compound; space group; lab value; method; remark; formation enthalpy [eV/atom]
WCo3; P-6m2; -; OFR2; -; 0.25
beta-HgS; F-43m; formation enthalpy -53.6 kJ/mol, or -0.278 eV/atom (black, cubic); rSCAN; -; -0.27
Cd2Al2Te4Se; P-3m1; -; HSE06+D3(BJ); doubtful: it includes the strain energy of another functional's geometry; -0.45
Co2 Fe5; C2/m; -; LDA; doubtful: it includes the strain energy of another functional's geometry; 0.04